DFT results

HSE06 run on an O vacancy near the interface of amorphous Al2O3 on amorphous InGa3Zn2O8, 0.7 Å into the amorphous Al2O3 from interface 1, at a site bonded to 3 Al (remark: one site in one model) finished: M_tot (spin) for charge state +1 = 1 μB, R_min(Al-Al) across the vacancy (charge +1) = 2.98 angstrom, largest atomic Hirshfeld spin population, on Al, charge state +1 = 0.31 μB
HSE06 run on O substituting for an inner N atom in freestanding single-layer MoSi2N4 (remark: such sites, shapes and spins missed their lab check) finished: total magnetic moment (spin only) in charge state +1 = 0.0 μB, nearest-neighbour O–Si distance in charge state +1 = 1.73 angstrom, Bader net charge on oxygen in charge state +1 = -1.41 e, total magnetic moment (spin only) in charge state -1 = 0.0 μB, nearest-neighbour O–Mo distance in charge state -1 = 2.02 angstrom, Bader net charge on oxygen in charge state -1 = -1.08 e
HSE06 run on Si dangling bond (backed by two N and one O) with P in place of the Si near the interface of SiO2 on Si3N4, 0.7 Å from interface 2 on the amorphous Si3N4 side (remark: one site in one model) finished: M_tot (spin) for charge state -1 = 1 μB, shortest bond distance from the P atom, to a neighbouring N, charge state -1 = 1.652 angstrom, IAO atomic charge of P for the defect in charge state -1 = 0.72 e, largest atomic Hirshfeld spin population, on P, charge state -1 = 0.59 μB
HSE06 run on Sn-substituted h-BN monolayer with an adjacent V_N, Sn on the B sublattice, free-standing (remark: such sites, shapes and spins missed their lab check) finished: total magnetic moment (spin only) in charge state -1 = 1 μB, nearest-neighbour Sn–N distance in charge state -1 = 2.11 angstrom, Bader net charge on tin in charge state -1 = 0.91 e
HSE06 run on O vacancy in the near-interface region of SiO2 on polar-face 4H-SiC, a-SiO2, 3.1 Å from interface 1 with the Si-terminated (0001) face of 4H-SiC, 2-Si-bonded site (remark: one site in one model) finished: M_tot (spin) for charge state +1 = 1 μB, R_min(Si-Si) across the vacancy (charge +1) = 4.29 angstrom, largest atomic Hirshfeld spin population, on Si, charge state +1 = 0.65 μB
HSE06 run on Sn on Ga's site with added H near the interface of amorphous SiO2 on amorphous InGaZnO4, 6.3 Å into the amorphous InGaZnO4 from interface 1 (remark: one site in one model) finished: M_tot (spin) for charge state +2 = 0.00 μB
HSE06 run on substitutional defect Al_Mo in an unsupported 2H-MoTe2 sheet one monolayer thick (remark: the spin is unsure; may be a broken-symmetry spin state; such sites, shapes and spins missed their lab check) finished: total magnetic moment (spin only) in charge state -1 = 2 μB
HSE06 run on vacancy of Mo in free-standing monolayer MoSSe (Janus 2H) (remark: may be a broken-symmetry spin state; such sites, shapes and spins missed their lab check) finished: total magnetic moment (spin only) in charge state +1 = 1 μB
r²SCAN+rVV10 run on one Ar atom on free-standing monolayer h-BN with a ten-atom hole (two fused rings) whose 8 rim atoms each carry one H, the relaxed defect's two sides differ, and one is called the upper, in its physisorption well on the upper side finished: total magnetization = 0.00 μB
HSE06 run on H_i near the a-HfO2/a-SiO2 interface, within amorphous SiO2, 0.5 Å off interface 2, attached to 1 O in charge state q = +1, to 1 Si in charge state q = -1 (remark: one site in one model) finished: M_tot (spin) for charge state +1 = 0.00 μB, shortest bond distance from the H atom, to a neighbouring O, charge state +1 = 0.983 angstrom, IAO atomic charge of H for the defect in charge state +1 = 0.40 e
HSE06 run on interstitial H near the interface of HfO2/SiO2 on Si(110), 2.7 Å into the amorphous SiO2 from interface 3, the second interface of SiO2 with HfO2, bonded to 1 O at charge +1, bonded to 2 Hf at charge -1 (remark: one site in one model; its depth differs with its charge) finished: M_tot (spin) for charge state -1 = 0.00 μB, shortest bond distance from the H atom, to a neighbouring Hf, charge state -1 = 2.041 angstrom, IAO atomic charge of H for the defect in charge state -1 = -0.35 e
HSE06 run on Cl_S in the top S plane paired with the nearest-site Cl_S in the bottom plane of free-standing ML 2H-MoS2 (remark: such sites, shapes and spins missed their lab check) finished: total magnetic moment (spin only) in charge state +2 = 0.0 μB, total magnetic moment (spin only) in charge state +1 = 1 μB, total magnetic moment (spin only) in charge state 0 = 2 μB
HSE06 run on substitutional defect (CN)_Se in an unsupported 2H-WSe2 monolayer (remark: such sites, shapes and spins missed their lab check) finished: total magnetic moment (spin only) in charge state +1 = 0.0 μB, total magnetic moment (spin only) in charge state 0 = 1 μB, total magnetic moment (spin only) in charge state -1 = 2 μB
HSE06 run on interstitial H near the interface of Hf0.5Zr0.5O2/SiO2 on Si(001), Δz = 1.0 Å into Si from interface 1 (top (001) face, Si against SiO2), 2 Si bonded in the +1 state, 1 Si in the -1 state (remark: one site in one model) finished: M_tot (spin) for charge state 0 = 1 μB, shortest bond distance from the H atom, to a neighbouring Si, charge state 0 = 1.553 angstrom, IAO atomic charge of H for the defect in charge state 0 = -0.18 e, largest atomic Hirshfeld spin population, on Si, charge state 0 = 0.27 μB
HSE06 run on free-standing 2H-WS2 monolayer with an adsorbed C atom (remark: the same atoms are lower as another defect; the spin is unsure; such sites, shapes and spins missed their lab check) finished: total magnetic moment (spin only) in charge state 0 = 0.0 μB
HSE06 run on N-decorated O vacancy near the interface of amorphous HfO2 on amorphous InGa3Zn2O8, 0.1 Å from interface 2 on the amorphous HfO2 side (remark: one site in one model; its depth differs with its charge) finished: M_tot (spin) for charge state +4 = 1 μB, shortest bond distance from the N atom, to a neighbouring O, charge state +4 = 1.303 angstrom, IAO atomic charge of N for the defect in charge state +4 = -0.01 e, largest atomic Hirshfeld spin population, on N, charge state +4 = 0.56 μB
HSE06 run on H-decorated O vacancy near the interface of amorphous Al2O3 on amorphous InGaZnO4, 5.1 Å from interface 2 on the amorphous Al2O3 side (remark: one site in one model; the passivant doesn't stay bonded at the defect) finished: M_tot (spin) for charge state +2 = 1 μB, shortest bond distance from the H atom, to a neighbouring O, charge state +2 = 0.988 angstrom, IAO atomic charge of H for the defect in charge state +2 = 0.41 e, largest atomic Hirshfeld spin population, on Al, charge state +2 = 0.39 μB
HSE06 run on Ga-site Sb in free-standing GaS single layer (remark: such sites, shapes and spins missed their lab check) finished: total magnetic moment (spin only) in charge state +2 = 0.0 μB, nearest-neighbour Sb–S distance in charge state +2 = 2.41 angstrom, Bader net charge on antimony in charge state +2 = 1.11 e, total magnetic moment (spin only) in charge state +1 = 1 μB, nearest-neighbour Sb–S distance in charge state +1 = 2.44 angstrom, Bader net charge on antimony in charge state +1 = 0.87 e
HSE06 run on germanium vacancy (V_Ge) near the interface of SiO2 with (001)-oriented Si0.75Ge0.25 biaxially strained to match silicon, 2.1 Å from interface 1 on the Si0.75Ge0.25 side, at a site with 1 Ge and 3 Si nearest neighbours (remark: one site in one model) finished: M_tot (spin) for charge state -2 = 0.00 μB, R_min(Si-Si) across the vacancy (charge -2) = 2.51 angstrom
HSE06 run on an N vacancy near the interface of Si3N4 on Si(111), 3.6 Å into the amorphous Si3N4 from interface 2, at a site bonded to 3 Si (remark: one site in one model; the carrier is trapped on other atoms nearby) finished: M_tot (spin) for charge state +2 = 1 μB, R_min(Si-Si) across the vacancy (charge +2) = 2.95 angstrom, largest atomic Hirshfeld spin population, on Si, charge state +2 = 0.47 μB
HSE06 run on near-interfacial V_O in an amorphous Al2O3/In3GaZn2O8 bilayer, both layers amorphous, d = 4.2 Å from interface 1 into a-Al2O3, local coordination 3 × Al (remark: one site in one model) finished: M_tot (spin) for charge state +2 = 0.00 μB, R_min(Al-Al) across the vacancy (charge +2) = 3.13 angstrom
HSE06 run on dangling bond on an As atom back-bonded to one As, one Ga and one In, near the interface between Al2O3 and In0.5Ga0.5As(001) terminated by As, 0.9 Å inside the In0.5Ga0.5As from interface 1, where its top As-terminated (001) surface meets Al2O3 (remark: one site in one model) finished: M_tot (spin) for charge state +1 = 0.00 μB, length of the shortest bond formed by the As atom, with As, in the +1 charge state = 2.28 angstrom, IAO atomic charge of As for the defect in charge state +1 = -0.05 e
HSE06 run on near-interface Ga dangling bond with three N back-bonds at Al2SiO5/GaN(0001), distance from interface 1 0.8 Å, within GaN, (0001) Ga-face in contact with Al2SiO5 (remark: one site in one model) finished: M_tot (spin) for charge state 0 = 1 μB, shortest bond distance from the Ga atom, to a neighbouring N, charge state 0 = 1.982 angstrom, IAO atomic charge of Ga for the defect in charge state 0 = 0.60 e, largest atomic Hirshfeld spin population, on Ga, charge state 0 = 0.47 μB
HSE06 run on H_i near the Al2O3/Al0.25Ga0.75N(0001) interface, 1.2 Å inside the amorphous Al2O3 from interface 1, where it meets the Ga face (0001) of Al0.25Ga0.75N, charge +1 geometry bonded to 1 O, charge -1 geometry bonded to 1 Al (remark: one site in one model; the H stays a proton, with its electrons on the stack's own atoms) finished: M_tot (spin) for charge state 0 = 1 μB, shortest bond distance from the H atom, to a neighbouring O, charge state 0 = 0.965 angstrom, IAO atomic charge of H for the defect in charge state 0 = 0.39 e, largest atomic Hirshfeld spin population, on Ga, charge state 0 = 0.42 μB
HSE06 run on a Ge vacancy near the interface of pseudomorphic Si0.75Ge0.25 on Si(001), 7.6 Å into the Si0.75Ge0.25 from interface 1, at a site bonded to 2 Ge + 2 Si (remark: one site in one model) finished: M_tot (spin) for charge state +2 = 0.00 μB, shortest Si-Ge distance across the vacancy in charge state +2 = 3.50 angstrom
HSE06 run on Si dangling bond (backed by one Ge, one O and one Si) with P in place of the Si near the interface of HfO2/SiO2 on Si0.75Ge0.25(001) strained to Si, Si0.75Ge0.25 side, 0.6 Å from interface 1, i.e. the upper (001) face of Si0.75Ge0.25 meeting SiO2 (remark: one site in one model) finished: M_tot (spin) for charge state 0 = 0.00 μB, shortest bond distance from the P atom, to a neighbouring O, charge state 0 = 1.658 angstrom, IAO atomic charge of P for the defect in charge state 0 = 0.37 e
HSE06 run on vacant oxygen site near the boundary between amorphous Al2O3 and the (-201) face of β-phase Ga2O3, 0.8 Å into the β-Ga2O3 from interface 2, at a site bonded to 3 Ga (remark: one site in one model) finished: M_tot (spin) for charge state +2 = 0.00 μB, R_min(Ga-Ga) across the vacancy (charge +2) = 3.60 angstrom
HSE06 run on N vacancy with added F near the interface of pseudomorphic Al0.25Ga0.75N on GaN(0001), distance from interface 1 1.6 Å, within GaN, (0001) Ga-face in contact with Al0.25Ga0.75N (remark: one site in one model) finished: M_tot (spin) for charge state +2 = 0.00 μB, shortest bond distance from the F atom, to a neighbouring Ga, charge state +2 = 2.185 angstrom, IAO atomic charge of F for the defect in charge state +2 = -0.44 e
HSE06 run on an O vacancy with added F near the interface of amorphous Al2O3 on amorphous InGaZn4O7, 0.2 Å into the amorphous Al2O3 from interface 1 (remark: one site in one model) finished: M_tot (spin) for charge state +1 = 0.00 μB, shortest bond distance from the F atom, to a neighbouring Al, charge state +1 = 1.84 angstrom, IAO atomic charge of F for the defect in charge state +1 = -0.63 e
HSE06 run on single Sn vacancy in a freestanding 1T-SnS2 monolayer (remark: the same atoms are lower as another defect; such sites, shapes and spins missed their lab check) finished: total magnetic moment (spin only) in charge state +2 = 0.0 μB, total magnetic moment (spin only) in charge state +1 = 1 μB, total magnetic moment (spin only) in charge state 0 = 0.0 μB, total magnetic moment (spin only) in charge state -1 = 1 μB, total magnetic moment (spin only) in charge state -2 = 0.0 μB
HSE06 run on an adatom of F on free-standing monolayer 1T-ZrSe2 (remark: a carrier spreads over the cell; such sites, shapes and spins missed their lab check) finished: total magnetic moment (spin only) in charge state 0 = 1 μB, nearest-neighbour F–Zr distance in charge state 0 = 1.92 angstrom, F atom height h relative to the outer atomic plane of the sheet at charge 0 = 1.15 angstrom, Bader net charge on fluorine in charge state 0 = -0.70 e
HSE06 run on nitrogen vacancy (V_N) in the vicinity of the Si2N2O/Si(001) interface, d = 2.6 Å from interface 2 into a-Si2N2O, local coordination 3 × Si (remark: one site in one model; the defect moves or rebonds away from this site) finished: M_tot (spin) for charge state 0 = 1 μB, R_min(Si-Si) across the vacancy (charge 0) = 3.06 angstrom, largest atomic Hirshfeld spin population, on Si, charge state 0 = 0.53 μB